Simulation summary

With r2SCAN+rVV10, we obtain for K2NaCaI5 (space group Cmc21) a mean Bader basin volume (K) of 23.3 Å³, a mean Bader basin volume (Na) of 10.6 Å³, a mean Bader basin volume (Ca) of 14.8 Å³ and a mean Bader basin volume (I) of 56.8 Å³.
With DFT (r2SCAN), we obtain for MgAg$_{2}$Al intermetallic (space group P4/mmm, #123) a mean Bader basin volume (Mg) of 5.7 Å³, a mean Bader basin volume (Ag) of 24.3 Å³ and a mean Bader basin volume (Al) of 12.9 Å³.
Calculations on SrPd$_{3}$Be$_{2}$ intermetallic (space group P6/mmm, #191) with DFT (r2SCAN) yield a mean Bader basin volume (Sr) of 17.4 Å³, a mean Bader basin volume (Pd) of 23.4 Å³ and a mean Bader basin volume (Be) of 3.2 Å³.
With r2SCAN+U, we obtain for CaSnVF6 (space group P-31c) a mean Bader basin volume (Ca) of 11.9 Å³, a mean Bader basin volume (Sn) of 20.4 Å³, a mean Bader basin volume (V) of 10.6 Å³ and a mean Bader basin volume (F) of 16.1 Å³.
With r2SCAN+U, we obtain for Fe5O8 (space group C2/m) a mean Bader basin volume (Fe) of 7.8 Å³ and a mean Bader basin volume (O) of 12.7 Å³.
Calculations on TiZrCa$_{2}$Ge$_{2}$O$_{10}$ (space group P-1, #2) with DFT (r2SCAN) yield a mean Bader basin volume (Ca) of 12.2 Å³, a mean Bader basin volume (Zr) of 9.9 Å³, a mean Bader basin volume (Ti) of 6.9 Å³, a mean Bader basin volume (Ge) of 7.8 Å³ and a mean Bader basin volume (O) of 14.6 Å³.
With r2SCAN+rVV10, we obtain for YCsGe$_{2}$Cl$_{8}$ (space group P-1, #2) a mean Bader basin volume (Cs) of 38.2 Å³, a mean Bader basin volume (Y) of 14.0 Å³, a mean Bader basin volume (Ge) of 20.6 Å³ and a mean Bader basin volume (Cl) of 32.8 Å³.
Calculations on Ti$_{2}$Pd$_{3}$Ag intermetallic (space group P4mm, #99) with DFT (r2SCAN) yield a mean Bader basin volume (Ti) of 9.9 Å³, a mean Bader basin volume (Pd) of 18.5 Å³ and a mean Bader basin volume (Ag) of 18.4 Å³.